First-principles data

## amorphous In-Ga-Zn oxide (In:Ga:Zn = 1:4:1), O atom (neighbours Ga at 1.91 Å (which has 5 O), Zn at 2.03 Å (5 O), Zn at 2.06 Å (4 O), In at 2.11 Å (6 O)), defect-free, quenched sample 7, 1 eV broadening, energy scale calibrated to ZnO's measured peak
r²SCAN with half a core hole results
remark: not checked against measurements; a learned potential made the glass
O K-edge XAS peak cross-section (1st of 3 peaks): 0.54 Mb
σ_peak (O K-edge, 2nd of 3 peaks): 1.29 Mb
O K-edge XANES intensity at the top of peak 3 of 3 (as a cross section): 1.26 Mb

## a-InGaO (In:Ga = 3:1), O atom (neighbours Ga at 1.94 Å (which has 5 O), In at 2.05 Å (6 O), In at 2.09 Å (6 O)), pristine, quenched model 7, 1 eV broadening, energies calibrated against the measured ZnO peak
LAK with a full core hole on r²SCAN geometries results
remark: not checked against measurements; a learned potential made the glass
O K-edge XAS peak cross-section (1st of 3 peaks): 0.88 Mb
σ_peak (O K-edge, 2nd of 3 peaks): 0.62 Mb
O K-edge XANES intensity at the top of peak 3 of 3 (as a cross section): 0.96 Mb

## a-InZnO (In:Zn = 1:1), O atom (neighbours Zn at 1.99 Å (which has 4 O), In at 2.13 Å (5 O), In at 2.14 Å (5 O), In at 2.15 Å (5 O); 2.81 Å from the defect) at an O vacancy (charge +2; the missing O was bonded to 3 In and 1 Zn; nearest metals In at 2.0 Å, Zn at 2.2 Å, In at 2.4 Å, In at 2.5 Å and In at 3.5 Å), spectrum broadened by 1 eV, photon energies calibrated using the experimental ZnO peak
r²SCAN with a full core hole results
remark: not checked against measurements; a learned potential made the glass
O K-edge XAS peak cross-section (1st of 2 peaks): 1.03 Mb
σ_peak (O K-edge, 2nd of 2 peaks): 1.00 Mb

## a-InGaZnO₄ at a low density of 4.75 g/cm³, O atom (neighbours Ga at 1.94 Å (which has 4 O), Zn at 2.07 Å (4 O), In at 2.08 Å (4 O), Zn at 2.18 Å (4 O)), pristine, quenched model 8, 1 eV broadening, energies calibrated against the measured ZnO peak
r²SCAN with a full core hole results
remark: not checked against measurements; a learned potential made the glass
O K-edge XAS peak cross-section (1st of 3 peaks): 1.07 Mb
σ_peak (O K-edge, 2nd of 3 peaks): 0.51 Mb
O K-edge XANES intensity at the top of peak 3 of 3 (as a cross section): 0.56 Mb

## amorphous Ga-Zn oxide (Ga:Zn = 1:1), O atom (of a hydroxyl; neighbours Zn at 1.96 Å (which has 4 O), Zn at 2.04 Å (4 O), Zn at 2.12 Å (4 O); H at 0.979 Å; 0.98 Å from the defect) at interstitial H (charge +1; as a hydroxyl; nearest metals Zn at 2.4 Å, Zn at 2.4 Å, Zn at 2.6 Å, Ga at 2.7 Å and Zn at 2.7 Å), 1 eV broadening, energy scale calibrated to ZnO's measured peak
LAK with a full core hole on r²SCAN geometries results
remark: not checked against measurements; a learned potential made the glass; includes a lasting rearrangement of the glass
O K-edge XAS peak cross-section (1st of 3 peaks): 1.33 Mb
σ_peak (O K-edge, 2nd of 3 peaks): 1.28 Mb
O K-edge XANES intensity at the top of peak 3 of 3 (as a cross section): 0.48 Mb

## a-GaZnO (Ga:Zn = 5:1), O atom (neighbours Ga at 1.84 Å (which has 4 O), Ga at 1.89 Å (4 O), Ga at 1.92 Å (4 O); 2.33 Å from the defect) at an O vacancy (charge +2; the missing O was bonded to 3 Ga; nearest metals Ga at 1.9 Å, Ga at 2.2 Å, Ga at 2.3 Å, Ga at 3.0 Å and Ga at 3.5 Å), spectrum broadened by 1 eV, photon energies calibrated using the experimental ZnO peak
r²SCAN with half a core hole results
remark: not checked against measurements; a learned potential made the glass
O K-edge XAS peak cross-section (1st of 2 peaks): 1.19 Mb
σ_peak (O K-edge, 2nd of 2 peaks): 0.46 Mb

## a-InGaZnO (In:Ga:Zn = 2:1:1), O atom (neighbours Zn at 1.95 Å (which has 4 O), Zn at 1.97 Å (4 O), In at 2.13 Å (6 O), In at 2.21 Å (6 O)), pristine, quenched model 5, 1 eV broadening, energies calibrated against the measured ZnO peak
r²SCAN with half a core hole results
remark: not checked against measurements; a learned potential made the glass
O K-edge XAS peak cross-section (1st of 3 peaks): 1.04 Mb
σ_peak (O K-edge, 2nd of 3 peaks): 1.15 Mb
O K-edge XANES intensity at the top of peak 3 of 3 (as a cross section): 0.35 Mb

## a-InGaZnO (In:Ga:Zn = 2:3:1), O atom (neighbours Ga at 1.87 Å (which has 4 O), Ga at 1.88 Å (4 O), Ga at 1.92 Å (4 O); 2.9 Å from the defect) at an O vacancy (charge 0; the missing O was bonded to 1 In and 2 Ga; nearest metals Ga at 1.6 Å, In at 1.7 Å, Ga at 2.8 Å, Ga at 3.2 Å and Ga at 3.6 Å), spectrum broadened by 1 eV, photon energies calibrated using the experimental ZnO peak
r²SCAN with half a core hole results
remark: not checked against measurements; a learned potential made the glass; includes a lasting rearrangement of the glass
O K-edge XAS peak cross-section (1st of 2 peaks): 1.41 Mb
σ_peak (O K-edge, 2nd of 2 peaks): 1.49 Mb

## amorphous In-Ga-Zn oxide (In:Ga:Zn = 3:1:1), O atom (neighbours In at 2.01 Å (which has 4 O), In at 2.14 Å (5 O), In at 2.24 Å (6 O); 2.52 Å from the defect) at an O vacancy (charge 0; the missing O was bonded to 2 In and 1 Ga; nearest metals In at 1.6 Å, Ga at 1.7 Å, In at 2.2 Å, In at 3.1 Å and Zn at 3.5 Å), 1 eV broadening, energy scale calibrated to ZnO's measured peak
r²SCAN with half a core hole results
remark: not checked against measurements; a learned potential made the glass
O K-edge XAS peak cross-section (1st of 4 peaks): 1.24 Mb
σ_peak (O K-edge, 2nd of 4 peaks): 0.77 Mb
O K-edge XANES intensity at the top of peak 3 of 4 (as a cross section): 0.58 Mb
peak absorption cross section σ_peak at the oxygen K edge (4th peak out of 4): 0.55 Mb

## amorphous Ga-Zn oxide (Ga:Zn = 1:2), O atom (neighbours Ga at 1.84 Å (which has 4 O), Ga at 1.84 Å (4 O), Zn at 1.96 Å (4 O)), defect-free, quenched sample 1, 1 eV broadening, energy scale calibrated to ZnO's measured peak
LAK with a full core hole on r²SCAN geometries results
remark: not checked against measurements; a learned potential made the glass
O K-edge peak absorption cross section (single peak): 1.19 Mb

## a-InGaO (In:Ga = 1:2), O atom (neighbours Ga at 1.82 Å (which has 4 O), Ga at 1.88 Å (4 O), In at 2.12 Å (5 O)), pristine, quenched model 1, 1 eV broadening, energies calibrated against the measured ZnO peak
r²SCAN with a full core hole results
remark: not checked against measurements; a learned potential made the glass
O K-edge XAS peak cross-section (1st of 2 peaks): 1.11 Mb
σ_peak (O K-edge, 2nd of 2 peaks): 0.95 Mb

## amorphous In-Ga oxide (In:Ga = 1:1), O atom (neighbours Ga at 1.90 Å (which has 4 O), Ga at 1.94 Å (4 O), Ga at 2.03 Å (6 O), In at 2.38 Å (6 O); 3.9 Å from the defect) at an O vacancy (charge +2; the missing O was bonded to 3 Ga; nearest metals Ga at 2.2 Å, Ga at 2.2 Å, Ga at 2.8 Å, Ga at 2.9 Å and Ga at 3.5 Å), 1 eV broadening, energy scale calibrated to ZnO's measured peak
LAK with a full core hole on r²SCAN geometries results
remark: not checked against measurements; a learned potential made the glass
O K-edge XAS peak cross-section (1st of 2 peaks): 1.42 Mb
σ_peak (O K-edge, 2nd of 2 peaks): 0.86 Mb